DFT results

[LDA] ScY3Ge4 in Cm, No. 8 (remark: doubtful: it includes the strain energy of another functional's geometry): energy of mixing ΔE_mix (reference states: ScGe and YGe, both in space group Cmcm) = 22.12 meV per atom